Calculated properties

formula & space group & case & functional & remark & thermoelectric power (TEP) at 600 K with doping of 1e+18 per cubic centimetre [μV/K] & thermoelectric power (TEP) at 600 K with doping of 1e+19 per cubic centimetre [μV/K] & thermoelectric power (TEP) at 600 K with doping of 1e+20 per cubic centimetre [μV/K] & thermoelectric power (TEP) at 600 K with doping of 1e+21 per cubic centimetre [μV/K] \\
\hline
Zn(NO3)2·2H2O & P21/c & holes & HSE06 + SOC & - & 739 & 541 & 344 & 156 \\
As1 In1 Se3 & C2/m & hole carriers & HSE06 + SOC & - & 644 & 448 & 248 & 61 \\
Cs$_{2}$S$_{2}$ (dicesium disulfide) & Immm & conduction electrons & HSE06 + SOC & - & -587 & -389 & -201 & -63 \\
LiScSiO4 & Pnma & holes & r2SCAN + SOC & - & 803 & 605 & 406 & 204 \\
niobium palladium sulfide (Nb$_{2}$PdS$_{5}$) & C2/m & conduction electrons & HSE06 + SOC & - & 10 & 10 & 5 & -35 \\
mercury zinc sulfide (HgZnS$_{2}$) & Pmn2$_{1}$ & hole carriers & r2SCAN + SOC & The undoped crystal's own electrons and holes change the coefficient by 10 μV/K or more up to 10¹⁸ per cm³ at 900 K, and the second set's often at heavier doping and lower temperature too. Those values hang on the gap, and on giving electrons and holes the same relaxation time. r2SCAN usually makes a gap too narrow. HSE06 gives these bands a gap of 1.48 eV & 621 & 424 & 231 & 92 \\
Sc2Te3 & Fddd & electrons & r2SCAN + SOC & The undoped crystal's own electrons and holes change the coefficient by 10 μV/K or more up to 10²⁰ per cm³ at 300 K, up to 10²⁰ at 600 K and up to 10²⁰ at 900 K, and the second set's often at heavier doping and lower temperature too. Those values hang on the overlap, and on giving electrons and holes the same relaxation time. r2SCAN can close a real gap. HSE06 gives these bands a gap of 0.26 eV & -18 & -35 & -129 & -63 \\
YScO$_{3}$ (yttrium scandate) & Ibca & hole carriers & HSE06 + SOC & - & 779 & 581 & 382 & 188 \\